Within rSCAN, Mg2PbSnS4 (space group P2/m) (remark: doubtful: it includes the strain energy of another functional's geometry) is found to have a formation energy of -1.05 eV/atom.
BaHgPH (space group #129) was studied in r²SCAN, where its formation energy equals -0.52 eV/atom.
Within GGA-PBEsol, Ag2HgGeS2Se2 (space group #5) is found to have a formation energy of -0.21 eV/atom.
MgBe2F6 (space group #162) was studied in r²SCAN, where its formation energy equals -3.45 eV/atom.
Within r2SCAN+SOC, Y4Rh4Pb3Si (space group I4mm) is found to have a formation energy of -0.75 eV/atom.
Co4Pt (space group #71) was studied in DFT-LDA (remark: doubtful: it includes the strain energy of another functional's geometry), where its formation energy equals 0.04 eV/atom.
Within GGA-PBEsol, B2PSb (space group #122) is found to have a formation energy of 0.02 eV/atom.
Te4Sb3AsCl4 (space group Cm) was studied in r2SCAN+D3(BJ), where its formation energy equals -0.46 eV/atom.